Simulation summary

When the initial uptake of dicarbonyl(cyclopentadienyl)(ethyl)ruthenium with no inhibitor on bare TiN(100) versus amorphous SiO2 with 4.1 OH per nm² (precursor at 10 Pa) is calculated with transition-state theory on rev-vdW-DF2//r2SCAN+rVV10 (no better than guessing on published processes) (remark: this method missed its lab check on sticking probabilities; first steps on ideal surfaces, not a film's selectivity; one patch of a glass that a learned potential made; the limits are for a further step that takes 1 s or no time; the slab has a lower form; this approach missed its lab check on selectivity; uptake on SiO2 is rough; uptake on TiN(100) may be too high), the lower limit of log10 of the uptake rate on TiN(100) over that on SiO2 (150 °C) is 2.7, the lower limit of log10 of the uptake rate on TiN(100) over that on SiO2 (250 °C) is 2.4, the upper limit of log10 of the uptake rate on TiN(100) over that on SiO2 (150 °C) is 4.8 and the upper limit of log10 of the uptake rate on TiN(100) over that on SiO2 (250 °C) is 3.5.